When NaYTiO4(211) surface [Pbcm, No. 57] (Na2O-terminated, with 2 O beneath) is calculated with r2SCAN, the Δz of surface Na (positive away from the slab center) is 0.09 Å and the Δz of surface O (positive away from the slab center) is -0.01 Å.

When the (100) surface of B20 MnSi [P213] (ending in MnSi over MnSi) is calculated with r2SCAN, the Δz of surface Si (positive away from the slab center) is -0.03 Å and the Δz of surface Mn (positive away from the slab center) is -0.04 Å.

We ran r2SCAN on the (001) surface of Cu10Hg3Zn2Sn5S20 [C2] (ending in half a plane of Hg over S, Cu, S, Sn, S, Cu, S, Hg, S, Cu, S, Sn and S) and found that its Δz of surface Hg (positive away from the slab center) is -0.95 Å.

We ran r²SCAN+rVV10 on anti-Ruddlesden-Popper Ba4Sb2O(001) surface [I4/mmm, No. 139] (Ba-terminated, with Sb beneath) and found that its Δz of surface Ba (positive away from the slab center) is -0.01 Å.

When the (10-10) surface of Dy3CuGeS7 [P63] (ending in half a plane of Cu over 2 S) is calculated with r2SCAN, the Δz of surface Cu (positive away from the slab center) is -0.70 Å.

When Ta3AlC2 MAX phase(10-10) surface (terminated by half a plane of TaAl, with TaC beneath) is calculated with r2SCAN, the Δz of surface Ta (positive away from the slab center) is -0.22 Å and the Δz of surface Al (positive away from the slab center) is -0.23 Å.

When the (10-11) surface of LaAgO2 [P63/mmc] (ending in half a plane of La over O) is calculated with r2SCAN, the Δz of surface La (positive away from the slab center) is -0.22 Å.

We ran r2SCAN on α-Ca3Al2N4(010) surface (N-terminated, with CaAl beneath) and found that its Δz of surface N (positive away from the slab center) is -0.40 Å.